With DFT-PBEsol, we obtain for CoTe5 in Cmmm a theoretical VBM–CBM gap of 0.00 eV.
Calculations on SnSb2Te4 in R-3m (+0.75% uniaxial strain along [1-100]) with evGW0@r²SCAN (remark: doubtful) yield a theoretical VBM–CBM gap of 0.39 eV.